Calculated properties

Compound  Space group  Theory  Result  measured
hP12-WB2  P63/mmc  GGA-PBE  volumetric mass density 12.31 g cm⁻³; decomposition energy ΔEd (compound minus competing phases) 6 meV atom⁻¹; cohesive energy Ec 7.30 eV/atom; total density of states (TDOS) at EF 0.27 per eV per atom  WB2 (hexagonal): density 12.75 g/cm³
Rb4Au9  R-3m  r²SCAN  volumetric mass density 10.32 g cm⁻³; cohesive energy Ec 2.86 eV/atom; total density of states (TDOS) at EF 0.28 per eV per atom  -
V3MoN4  P63/mmc  GGA-PBE  volumetric mass density 7.06 g cm⁻³; decomposition energy ΔEd (compound minus competing phases) 0 meV atom⁻¹; cohesive energy Ec 6.42 eV/atom; total density of states (TDOS) at EF 0.20 per eV per atom  -
Ti2CSe  P63/mmc  r²SCAN  volumetric mass density 5.78 g cm⁻³; decomposition energy ΔEd (compound minus competing phases) -73 meV atom⁻¹; cohesive energy Ec 6.10 eV/atom; total density of states (TDOS) at EF 0.28 per eV per atom  -
Li5AlS4  P21/m  r²SCAN+rVV10  volumetric mass density 1.92 g cm⁻³; cohesive energy Ec 3.91 eV/atom  -
Li8SnB  R-3m  r²SCAN  volumetric mass density 1.99 g cm⁻³; decomposition energy ΔEd (compound minus competing phases) 255 meV atom⁻¹; cohesive energy Ec 2.21 eV/atom; total density of states (TDOS) at EF 0.23 per eV per atom  -
Ba2TbNbO6  I4/m  GGA-PBE  volumetric mass density 6.68 g cm⁻³; decomposition energy ΔEd (compound minus competing phases) -32 meV atom⁻¹  -
Sc3RhC4  C2/m  GGA-PBE  volumetric mass density 5.08 g cm⁻³; decomposition energy ΔEd (compound minus competing phases) -11 meV atom⁻¹; cohesive energy Ec 6.70 eV/atom; total density of states (TDOS) at EF 0.22 per eV per atom  -
CrMoO4  P1  r²SCAN+U  volumetric mass density 5.54 g cm⁻³; total density of states (TDOS) at EF 0.139 per eV per atom  -
RbAg2NbS4  C2  r²SCAN  volumetric mass density 3.79 g cm⁻³; decomposition energy ΔEd (compound minus competing phases) 35 meV atom⁻¹; cohesive energy Ec 3.94 eV/atom  -
MgAl2S4  I-4  GGA-PBE  volumetric mass density 2.17 g cm⁻³; decomposition energy ΔEd (compound minus competing phases) 6 meV atom⁻¹; cohesive energy Ec 4.14 eV/atom  -
Tl2CuCoCl6  Cmc21  r²SCAN+U  volumetric mass density 5.22 g cm⁻³; decomposition energy ΔEd (compound minus competing phases) 34 meV atom⁻¹  -
EuCr2Si2B  P4/mmm  GGA-PBE  volumetric mass density 6.13 g cm⁻³; decomposition energy ΔEd (compound minus competing phases) 126 meV atom⁻¹; cohesive energy Ec 4.64 eV/atom; total density of states (TDOS) at EF 0.85 per eV per atom  -
Y2MnCo3  P6/mmm  r²SCAN  volumetric mass density 6.35 g cm⁻³; cohesive energy Ec 4.28 eV/atom; total density of states (TDOS) at EF 0.48 per eV per atom  -
orthoferrite SmFeO3  Pnma  HSE06  volumetric mass density 7.27 g cm⁻³; decomposition energy ΔEd (compound minus competing phases) -5 meV atom⁻¹  density 7.26 g/cm³ (orthorhombic)
Ba3CdGa2Si3  P-62m  r²SCAN  volumetric mass density 4.94 g cm⁻³; cohesive energy Ec 3.50 eV/atom; total density of states (TDOS) at EF 0.38 per eV per atom  -